First-principles data

With DFT-r2SCAN, we obtain for the Si adatom on Pd/Si-terminated Fe2P-type Pd2Si(11-21) (top atoms shifted to the lowest form found in the cut's own cell) (remark: not checked against measurements; the crystal distorts easily, so it may depend on the cell; the path runs obliquely to this direction) an abs(ν‡), imaginary mode at the transition state, along [11-2] of 3.2 THz.